Within PET-OMat-S (machine-learned potential), FeNi3Pt2 (P4/mmm) (-1% biaxial strain in the (001) plane) is found to have a volume of 12.6 Å³ per atom.

Within PBEsol, CoMo2Ru (P4/mmm) (remark: without LO-TO splitting) is found to have a highest zone-center phonon of 254 cm⁻¹.

A sheet of InGaTe2 was studied in r²SCAN+rVV10 (remark: doubtful), where its electron affinity equals 3.89 eV.

Within rev-vdW-DF2, MnI2 (C2/m) is found to have a hole mass (harmonic mean over directions) of 0.653 m_e and a largest spin moment on one atom of 4.295 μB. Measurements on MnI2 (hexagonal, P-3m1) find an ordered moment of 4.6 μB (for Mn, neutron diffraction).

Within MACE-MPA-0 (machine-learned potential), SbSmTe (P4/nmm) (+1% biaxial strain in the (110) plane) is found to have an energy relative to the unstrained cell of 2.447 meV/atom and a mean in-plane stress, positive in tension of 1.299 GPa.

Cd3InO6Sc (R3m) (at 10 GPa) was studied in PBEsol, where its volume equals 13.6 Å³ per atom.

beta-molybdenum digermanide (+1% biaxial strain in the (001) plane) was studied in CHGNet 0.3.0 (machine-learned potential) (remark: without LO-TO splitting), where its highest zone-center phonon equals 161 cm⁻¹.

Within LDA, CuAu-I ordered InGaAs2 (P-4m2) (at 4.5 GPa) (remark: without LO-TO splitting) is found to have a highest zone-center phonon of 270 cm⁻¹.

Within WC, a two-dimensional crystal of tantalum disulfide (TaS2) is found to have a work function of 5.96 eV.

Within WC, GeSi (P-6m2) is found to have a calculated smallest direct gap of 0.381 eV.

Within PBEsol, Al3Ga4InSb8 (R3m) (+2.4% biaxial strain in the (10-10) plane) is found to have an energy relative to the unstrained cell of 9.924 meV/atom and a mean in-plane stress, positive in tension of 2.213 GPa.

AuPd (R-3m) (+2.25% biaxial strain in the (10-10) plane, other dimensions held) was studied in PBEsol, where its mean distance to the nearest neighbour equals 2.846 Å, its shortest distance from Au to its first shell of neighbours equals 2.846 Å and its longest distance from Au to its first shell of neighbours equals 2.893 Å.

Within HSE06, Br4GeMg4 (P-43m) is found to have a calculated smallest direct gap of 1.349 eV.

InAlN2 (P3m1) (on the lattice of GaAlN2) was studied in PBEsol, where its lowest optical phonon at the zone centre (negative if imaginary) equals 112.9 cm⁻¹, its mean electronic relative permittivity equals 5.579 and its long-wavelength refractive index (mean over directions) equals 2.362.

MnO6TiY2 (P4/mmm) was studied in PBE, where its formation energy equals -2.71 eV per atom.

BYNO (Ba2YNbO6) (P4/mmm) was studied in PBE, where its formation energy equals -2.98 eV per atom.

CsCuBr3 (P63/mmc) was studied in PBEsol, where its lattice constant a equals 7.308 Å, its lattice constant c equals 6.214 Å, its density equals 5.040 g/cm³ and its mean distance to the nearest neighbour equals 2.784 Å.

LaO6ScY2 (R3) (+1% uniaxial strain along [11-20]) was studied in MACE-MPA-0 (machine-learned potential), where its volume equals 14.7 Å³ per atom.

hexagonal gallium nitride (-1.5% biaxial strain in the (11-20) plane) was studied in GW (G0W0 from PBE), where its calculated smallest direct gap equals 2.821 eV. When unstrained GaN (hexagonal, P63mc) is measured, the band gap is 3.4 eV.

Within PBEsol+D3(BJ), Lu2S4Zn (Fd-3m) is found to have a hole mass (harmonic mean over directions) of 0.387 m_e, a shear modulus (Hill average) of 27.51 GPa, a Young's modulus (Hill average) of 73.80 GPa, an elastic constant C11 of 101.9 GPa and an elastic constant C12 of 65.14 GPa.

Within PBEsol, CaCd4Sb4Ti (P2/m) (remark: doubtful) is found to have a density of states within about 0.2 eV of the Fermi level of 0.426 states/eV per atom.

A sheet of WSeTe (+1.2% biaxial strain in its plane) was studied in PBE, where its calculated smallest direct gap equals 1.165 eV.

Within HSE06@PBE, Ge3SSeTe (Cm) (+2.4% uniaxial strain along [001]) is found to have a calculated band gap of 0.32 eV.

Sc2GaN3 (P-3m1) (-1.2% biaxial strain in the (0001) plane) was studied in r²SCAN, where its volume equals 10.5 Å³ per atom.